First-principles data

With r2SCAN shifted to the HSE06 gap, we obtain for Li<sub>4</sub>SrCaSi<sub>2</sub>O<sub>8</sub> in Pbcm a n<sub>∞</sub> of 1.66, an ε<sub>∞</sub> of 2.74, a refractive index at 589 nm of 1.67, a birefringence Δn at long wavelengths of 0.002, a double refraction for 589 nm light of 0.002 and a constringence of 67.
With r2SCAN shifted to the HSE06 gap + spin-orbit coupling, we obtain for LaAtCl2 in P21/m a n<sub>∞</sub> of 2.17, an ε<sub>∞</sub> of 4.69, a refractive index at 589 nm of 2.27, a birefringence Δn at long wavelengths of 0.113, a double refraction for 589 nm light of 0.148 and a constringence of 14.